tetragonal LiSnSe₂ (I4₁/amd, no. 141) by anisotropic Eliashberg theory in r2SCAN → anisotropic Eliashberg T_c (r2SCAN) 3.8 K
cubic IrPtP (F4̄3m, no. 216) by anisotropic Eliashberg theory in r2SCAN → anisotropic Eliashberg T_c (r2SCAN) 8.0 K
LaPtPb (P-62m) by anisotropic Eliashberg theory in r2SCAN → anisotropic Eliashberg T_c (r2SCAN) 0.0 K
hexagonal TcH (P6₃/mmc, no. 194) by anisotropic Eliashberg theory in r2SCAN → anisotropic Eliashberg T_c (r2SCAN) 0.7 K
Li2MgTl (F-43m) by anisotropic Eliashberg theory in r2SCAN → anisotropic Eliashberg T_c (r2SCAN) 0.1 K
ZrTi2Ga4 (I4/mmm) by anisotropic Eliashberg theory in r2SCAN → anisotropic Eliashberg T_c (r2SCAN) 0.7 K
cubic PtGe₂ (Fm3̄m, no. 225) by anisotropic Eliashberg theory in r2SCAN → anisotropic Eliashberg T_c (r2SCAN) 2.4 K
tetragonal Pt₃Ga (P4/mbm, no. 127) by anisotropic Eliashberg theory in r2SCAN → anisotropic Eliashberg T_c (r2SCAN) 0.1 K